Simulation summary

| Compound | System | Functional | Remark | Result |
|---|---|---|---|---|
| clean (0001)-oriented ruthenium surface | one impact of a neutral 25 eV Ar atom, incident along the normal, on a line that passes 1.49 Å from Ru at the top and 1.54 Å from Ru at the top, slab at 0 K | r²SCAN molecular dynamics | one trajectory, not a mean | kinetic energy of the retained atoms at the end of the 360 fs run 3.32 eV; final ΔE_pot (t = 360 fs) 11.29 eV; total energy absorbed by the damping that represents the bulk at the final time of 360 fs 7.49 eV |
| F-terminated Si(100)-(2×1) (one F per dimer atom) | one impact of a neutral 5 eV F atom, incident along the normal, on a line that passes 1.31 Å from Si 2.5 Å below the top and 0.63 Å from Si 3.9 Å below the top, slab at 0 K | r²SCAN molecular dynamics | one trajectory, not a mean | kinetic energy of the retained atoms at the end of the 280 fs run 3.54 eV; final ΔE_pot (t = 280 fs) 0.57 eV; total energy absorbed by the damping that represents the bulk at the final time of 280 fs 0.84 eV |
| pristine Ge(100) in the p(2×2) asymmetric-dimer structure | one impact of a neutral 50 eV Ar atom, incident along the normal, aimed at a point 0.1 Å from the highest Ge atom, on a line that passes 0.10 Å from Ge at the top and 1.87 Å from Ge 1.6 Å below the top, slab at 0 K | r²SCAN molecular dynamics | the slab is thin for this impact; one trajectory, not a mean | kinetic energy of the retained atoms at the end of the 440 fs run 3.90 eV; final ΔE_pot (t = 440 fs) 13.16 eV; total energy absorbed by the damping that represents the bulk at the final time of 440 fs 20.19 eV |
| bare MgO(100) | one impact of a neutral 25 eV Ar atom, incident along the normal, aimed at a point 0.1 Å from the highest Mg atom, on a line that passes 0.10 Å from Mg at the top and 0.09 Å from O 2.1 Å below the top, slab at 0 K | r²SCAN molecular dynamics | the total energy wasn't well conserved; one trajectory, not a mean | kinetic energy of the retained atoms at the end of the 217 fs run 7.29 eV; final ΔE_pot (t = 217 fs) 7.58 eV; total energy absorbed by the damping that represents the bulk at the final time of 217 fs 7.01 eV |
| monolayer WS2 | one impact of a neutral 15 eV Ar atom, incident along the normal, on a line that passes 0.49 Å from S at the top and 1.42 Å from W 1.6 Å below the top, slab at 0 K | r²SCAN molecular dynamics | one trajectory, not a mean | kinetic energy of the retained atoms at the end of the 604 fs run 2.97 eV; final ΔE_pot (t = 604 fs) 4.44 eV; total energy absorbed by the damping that represents the bulk at the final time of 604 fs 1.82 eV |